alpha-quartz germanium(IV) oxide (P3121), fluorine-for-oxygen substitution complexed with an yttrium-for-germanium substitution, net charge 0 e
functional: DFT-r2SCAN
remark: such values missed their lab check
initial-state O 1s binding-energy shift from the perfect crystal (one atom 3.2 Å from the defect's centre): -0.09 eV
initial-state O 1s binding-energy shift from the perfect crystal (one atom 3.4 Å from the defect's centre, the lower in value of 2 sorts there): 0.05 eV
initial-state O 1s binding-energy shift from the perfect crystal (one atom 3.4 Å from the defect's centre, the higher in value of 2 sorts there): 0.47 eV
initial-state O 1s binding-energy shift from the perfect crystal (one atom 3.6 Å from the defect's centre, the lower in value of 2 sorts there): 0.23 eV
initial-state O 1s binding-energy shift from the perfect crystal (one atom 3.6 Å from the defect's centre, the higher in value of 2 sorts there): 0.51 eV
initial-state Ge 2p binding-energy shift from the perfect crystal (one atom 3.6 Å from the defect's centre): -0.50 eV